Calculations on electron transport in monoclinic NaLiSi<sub>2</sub>O<sub>5</sub>·2H<sub>2</sub>O (space group C2/c, monoclinic) with HSE06 + SOC yield a thermopower S with 1e+18 carriers/cm³ at 300 K of -408 μV K⁻¹, a thermopower S with 1e+19 carriers/cm³ at 300 K of -217 μV K⁻¹ and a thermopower S with 1e+20 carriers/cm³ at 300 K of -70 μV K⁻¹.
With HSE06 + SOC, we obtain for holes in η-Ta2N3 (space group Pnma) a thermopower S with 1e+18 carriers/cm³ at 300 K of 6 μV K⁻¹, a thermopower S with 1e+19 carriers/cm³ at 300 K of 6 μV K⁻¹, a thermopower S with 1e+20 carriers/cm³ at 300 K of 6 μV K⁻¹ and a thermopower S with 1e+21 carriers/cm³ at 300 K of 4 μV K⁻¹.
With r²SCAN + SOC, we obtain for free holes in trigonal BaZr(PO<sub>4</sub>)<sub>2</sub> (space group P-3m1, trigonal) (remark: The holes are so heavy that they may hop rather than move in bands, which the calculation assumes) a thermopower S with 1e+18 carriers/cm³ at 300 K of 823 μV K⁻¹, a thermopower S with 1e+19 carriers/cm³ at 300 K of 624 μV K⁻¹, a thermopower S with 1e+20 carriers/cm³ at 300 K of 426 μV K⁻¹ and a thermopower S with 1e+21 carriers/cm³ at 300 K of 227 μV K⁻¹.
Calculations on electron transport in tetragonal Ga<sub>2</sub>TeSe<sub>4</sub> (space group I4/m, tetragonal) with r²SCAN + SOC yield a thermopower S with 1e+18 carriers/cm³ at 300 K of -515 μV K⁻¹, a thermopower S with 1e+19 carriers/cm³ at 300 K of -321 μV K⁻¹, a thermopower S with 1e+20 carriers/cm³ at 300 K of -154 μV K⁻¹ and a thermopower S with 1e+21 carriers/cm³ at 300 K of -63 μV K⁻¹.
With r²SCAN + SOC, we obtain for holes in Ba2Y2O5 (space group C2/m) a thermopower S with 1e+18 carriers/cm³ at 300 K of 612 μV K⁻¹, a thermopower S with 1e+19 carriers/cm³ at 300 K of 414 μV K⁻¹, a thermopower S with 1e+20 carriers/cm³ at 300 K of 223 μV K⁻¹ and a thermopower S with 1e+21 carriers/cm³ at 300 K of 74 μV K⁻¹.
Calculations on free holes in rhombohedral PtTi<sub>3</sub>S<sub>8</sub> (space group R-3m, rhombohedral) with HSE06 + SOC yield a thermopower S with 1e+18 carriers/cm³ at 300 K of 443 μV K⁻¹, a thermopower S with 1e+19 carriers/cm³ at 300 K of 256 μV K⁻¹, a thermopower S with 1e+20 carriers/cm³ at 300 K of 124 μV K⁻¹ and a thermopower S with 1e+21 carriers/cm³ at 300 K of 32 μV K⁻¹.
Calculations on electron transport in monoclinic Sr<sub>6</sub>Se<sub>5</sub>S (space group C2/m, monoclinic) with HSE06 + SOC yield a thermopower S with 1e+18 carriers/cm³ at 300 K of -488 μV K⁻¹, a thermopower S with 1e+19 carriers/cm³ at 300 K of -292 μV K⁻¹, a thermopower S with 1e+20 carriers/cm³ at 300 K of -118 μV K⁻¹ and a thermopower S with 1e+21 carriers/cm³ at 300 K of -27 μV K⁻¹.
With HSE06 + SOC, we obtain for free holes in 3R-WSe<sub>2</sub> a thermopower S with 1e+18 carriers/cm³ at 300 K of 504 μV K⁻¹, a thermopower S with 1e+19 carriers/cm³ at 300 K of 313 μV K⁻¹, a thermopower S with 1e+20 carriers/cm³ at 300 K of 156 μV K⁻¹ and a thermopower S with 1e+21 carriers/cm³ at 300 K of 32 μV K⁻¹.
Calculations on electron transport in cubic Sr<sub>2</sub>FeH<sub>6</sub> (space group Fm-3m, cubic) with r²SCAN + SOC yield a thermopower S with 1e+18 carriers/cm³ at 300 K of -624 μV K⁻¹, a thermopower S with 1e+19 carriers/cm³ at 300 K of -426 μV K⁻¹, a thermopower S with 1e+20 carriers/cm³ at 300 K of -234 μV K⁻¹ and a thermopower S with 1e+21 carriers/cm³ at 300 K of -84 μV K⁻¹.
With r²SCAN + SOC, we obtain for electron transport in orthorhombic BaGa<sub>4</sub>O<sub>7</sub> (space group Pmn2<sub>1</sub>, orthorhombic) a thermopower S with 1e+18 carriers/cm³ at 300 K of -362 μV K⁻¹, a thermopower S with 1e+19 carriers/cm³ at 300 K of -176 μV K⁻¹ and a thermopower S with 1e+20 carriers/cm³ at 300 K of -51 μV K⁻¹.
Calculations on holes in C6H4CdN4S2 (space group P21/m) with HSE06 + SOC yield a thermopower S with 1e+18 carriers/cm³ at 300 K of 657 μV K⁻¹, a thermopower S with 1e+19 carriers/cm³ at 300 K of 459 μV K⁻¹, a thermopower S with 1e+20 carriers/cm³ at 300 K of 267 μV K⁻¹ and a thermopower S with 1e+21 carriers/cm³ at 300 K of 105 μV K⁻¹.
Calculations on electron transport in orthorhombic CsH<sub>2</sub>PO<sub>2</sub> (space group Pnma, orthorhombic) with HSE06 + SOC yield a thermopower S with 1e+18 carriers/cm³ at 300 K of -606 μV K⁻¹, a thermopower S with 1e+19 carriers/cm³ at 300 K of -409 μV K⁻¹, a thermopower S with 1e+20 carriers/cm³ at 300 K of -221 μV K⁻¹ and a thermopower S with 1e+21 carriers/cm³ at 300 K of -72 μV K⁻¹.